First-principles data

## Cl-transfer step from adsorbed BHCl2 to the Ni(111) surface, BHCl2* → BHCl* + Cl*
harmonic transition-state theory on r²SCAN+rVV10//rev-vdW-DF2 results
remark: the same calculation in rev-vdW-DF2 missed its lab check on barriers
decadic logarithm of the forward rate coefficient in s⁻¹ at 200 °C: 11.8
decadic logarithm of the forward rate coefficient in s⁻¹ at 300 °C: 12.0
decadic logarithm of the forward rate coefficient in s⁻¹ at 400 °C: 12.1
log10 of the reverse rate constant in s⁻¹ at 300 °C, per site at unit coverages: 6.1
log10 of the reactive sticking coefficient at 300 °C: 0.0

## amorphous In-Ga-Zn-O (In:Ga:Zn = 2:3:1), O atom (bonded to 2 Ga and 1 Zn; 1.96 Å from the defect) at an O vacancy holding one H (charge +1; as H on metal; the missing O was bonded to 1 In, 2 Ga and 1 Zn; nearest metals Ga at 2.0 Å, Ga at 2.2 Å, Zn at 2.2 Å, In at 2.6 Å and Ga at 2.9 Å)
HSE06 on r²SCAN geometries results
remark: such values missed their lab check; a learned potential made the glass; includes a lasting rearrangement of the glass; the sign means little, as η is near 1
NQCC C_Q for ¹⁷O: 5.02 MHz

## (0001) surface of wurtzite CoO bearing 5.7 bridging OH groups per square nanometre, representing cobalt native oxide, HfCl4 adsorbed on a full inhibitor layer of acetylacetone (enol) (bound by Hacac + OH* → C5H7O2* + H2O; 2.8 per nm²), 1.40 nm² periodic slab model
transition-state theory on HSE06-D3(BJ)//r²SCAN+rVV10 results
remark: not checked against measurements; with estimated vibrations
activation energy of non-dissociative desorption at 250 °C (Arrhenius): 2.33 eV
common logarithm of k_des in s⁻¹ for the molecularly adsorbed species leaving intact at 150 °C: -9.8
common logarithm of k_des in s⁻¹ for the molecularly adsorbed species leaving intact at 250 °C: -4.5
common logarithm of k_des in s⁻¹ for the molecularly adsorbed species leaving intact at 350 °C: -0.9

## Sb adatom on a free-standing 1H-MoSe2 monolayer with two neighbouring V_Se2 column vacancies, top and bottom Se missing in each, adatom binding site, substrate supercell of 77 atoms
HSE06+rVV10 on r²SCAN+rVV10 geometries results
highest occupied level relative to vacuum on the atom side: -5.58 eV
bottom empty electronic level, measured from the vacuum level on the side where the atom sits: -4.80 eV

## gaseous Ta(NtBu)(NEt2), name: (tert-butylimido)(diethylamido)tantalum
r²SCAN-D4//ωB97X-D3(BJ) results
remark: not checked against measurements
VIE: 5.78 eV
IP_ad (cation rearranges during geometry optimization): 5.52 eV
vertical electron affinity: 0.44 eV
adiabatic electron affinity E_ea: 0.64 eV
vertical detachment energy of the anion: 0.94 eV

## magnesium oxide (MgO), H in an interstitial position neighboring a B-for-Mg substitution, charge +2, Cs symmetry, local vibrational mode: the 4th highest of 7, a bend or wag of H across its bond to O
r²SCAN results
mode kinetic energy fraction on the defect H: 0.84
mode kinetic energy fraction on the defect B: 0.05
fraction of the mode's kinetic energy on an O atom 1.40 Å from the defect's B (larger fraction of 2 such atoms): 0.02
proportion of the vibrational mode's kinetic energy carried by an O neighbour 1.40 Å away from the B of the defect (lesser share of 2 such neighbours): 0.02
angular deviation from ⟨110⟩ of the motion of the hydrogen atom in the defect: 16 deg

## aqueous etch step in which water breaks the Ge-H bond of SiGe (modeled as the cluster GeH(SiH3)F-H), associative pathway in pure water, 3 extra explicit H2O
DLPNO-CCSD(T)/CBS//B3LYP-D4 plus ωB97M-V/SMD solvation results
remark: this method missed its lab check; the change with temperature is unreliable; ωB97M-V's barriers for Ge and SiGe are far above those from measured etch rates
common logarithm of the transition-state theory (TST) rate per bond per second in pure water at 80 °C: -11.5
common logarithm of the transition-state theory (TST) rate per bond per second in pure water at 160 °C: -8.5

## palladium (Pd) in Fm-3m, S in an interstitial position, energetically preferred site, S with 6 neighboring Pd, referenced to S2 gas
r²SCAN+rVV10 on rescaled r²SCAN geometries results
remark: not checked against measurements; run without spin, though r2SCAN would give the crystal moments
heat of solution without zero-point correction: -0.58 eV
E_sol incl. r2SCAN ZPE: -0.53 eV

## gaseous HNMe2, name: dimethylamine
B2GP-PLYP-D3(BJ)//ωB97X-D3(BJ) results
VIE: 8.92 eV
adiabatic ionization potential: 8.17 eV

## *AlClF2 → *AlClF + *F on the Al/Ir-terminated IrAl(110) facet
r²SCAN+rVV10//rev-vdW-DF2 results
remark: this method puts whole depositions too far uphill
surface reaction energy ΔE, each adsorbate in its own cell: 0.76 eV

## NH adsorbed on Pt(111), periodic surface cell of 1.29 square nanometres
rev-vdW-DF2 results
remark: the surface itself rearranges; at best metastable in rev-vdW-DF2
integral formation energy per adsorbate at 14.0 nm⁻², NH3(g)/H2(g) references: 1.78 eV

## bare tungsten(110), reaction [C8H18O3P]H* + HfCp(NMe2)3 → [C8H18O3P]Hf(C5H5)(NMe2)2* + HNMe2 (HfCp(NMe2)3 = (cyclopentadienyl)tris(dimethylamido)hafnium) at a full inhibitor layer of octylphosphonic acid (bound by OctPO3H2 → PC8H18O3* + ½ H2; 5.4 per nm²), in-plane cell area 1.48 nm², pressure of the gas 10 Pa
transition-state theory on rev-vdW-DF2//r²SCAN+rVV10 results
remark: not checked against measurements; from a constrained structure, not a true saddle; with estimated vibrations
k_B T² d ln k/dT for the reaction from the adsorbed state at 250 °C: 9.94 eV
log10 of the rate constant from the adsorbed state in s⁻¹ at 250 °C: -87.6
log10 of the reaction probability per surface collision at 250 °C: -102.7